crystal & space group & system & method & work function [eV] \\
\hline
tetragonal Sr$_2$Pd$_2$Ag(100) surface & P4/mbm & film thickness 11.1 Å & WC & 1.66 \\